Computed values

Compound & System & Theory & Remark & Result \\
\hline
Q³ α-cristobalite SiO$_2$(101) surface (4.9 SiOH nm⁻²) & band of the Ga-O stretch of O bonded to Ga and Hf (the higher in wavenumber of 2 such; one mode per cell) at the reacting site after the step Hf-O-H* + GaMe3 → Hf-O-GaMe2* + CH4 (earlier: HfCl4 binds at O-H and loses Cl as HCl, then H2O replaces the grafted group's Cl with OH, releasing HCl (three times)), cell area 1.6 nm² & r²SCAN+rVV10 & the product may have lower forms & bond length averaged over the stretching bonds 1.917 Å; Cartesian interatomic force constant along the bond 8.7 eV/Å²; relative weight of the specified vibration in the band 47 % \\
[Ag(C$_3$H$_4$N$_2$)$_2$]+ in aqueous media & linear, singlet, ligand bound by 2 ring N, protonated at ring N ×2; ligand, in any protonation state: pyrazole & B3LYP-D4/C-PCM with no outer waters & - & Ag–N(ring) bond length 2.101 Å \\
the aqueous cleavage of the V-O bond of VO(OH)2-OVO(OH)2 (a cluster model of V2O5) by HF with H3O⁺ & 3 further explicit waters, etchant at 1 mol/L, its parts already together, a path on which the metal first binds the new group & LC-ωPBE-D3(BJ)/SMD//B3LYP-D4 & this method missed its lab check; no saddle was found, so a constrained structure stands in for it; a structure keeps a stray imaginary mode; includes the metal's uptake of water; the metal may hold too few waters; forms with a further bridge, which can be much lower, were left out & ΔG of TS2 vs. separated reactants (V–O cleavage, 25 °C) 31.8 kJ/mol \\
hydrogenated amorphous silicon carbonitride (SiCN:H) with 21% H (modelled as Si46N32C26H28) & reaction Si-H + HBr → Si-Br + H2 of one molecule with one Si-H bond, at one 1.49 Å bond picked for a low product, with the attacked Si bonded to 1 H, 2 N and 1 C, and the leaving H to 1 Si & PBE0-D3(BJ) on r²SCAN+rVV10 geometries & the glass is a bond-switching model; this glass's gap and easiest reactions may be those of defects & calculated E$_{LUMO}$ − E$_{HOMO}$ at Γ for the starting cell without the molecule 4.65 eV; calculated Γ–Γ gap of the periodic cell at the reactant-complex geometry 4.65 eV; calculated gamma-point energy gap of the simulation cell at the TS geometry 4.23 eV; calculated zone-center band gap of the reacted supercell 4.63 eV \\